Computed values

LAK + Landauer transport run on Mg at the Σ7(321)[-111] symmetric tilt GB in fcc Rh, on Rh sites, solute coverage 1.23 atoms/nm² (remark: the same calculation in r2SCAN missed its lab check on pure metals' clean boundaries; may not be converged) finished: added area-specific resistance vs. the undoped boundary = 0.032 fΩ m², RA product = 0.526 fΩ m², mean electron reflection probability = 55.1 %, areal Landauer conductance = 1.046 ×10¹⁵ S/m²
PBEsol+SOC + Landauer transport run on N-decorated Σ9 (114)[1-10] symmetric tilt grain boundary in bcc W, interstitial dopant, areal concentration 4.69×10¹⁸ m⁻² (remark: the same calculation in r2SCAN missed its lab check on pure metals' clean boundaries; the solute changed the boundary's structure; the functionals differ widely on the added resistance; may not be converged) finished: added area-specific resistance vs. the undoped boundary = 0.16 fΩ m², RA product = 1.76 fΩ m², mean electron reflection probability = 58.7 %, areal Landauer conductance = 0.3335 ×10¹⁵ S/m²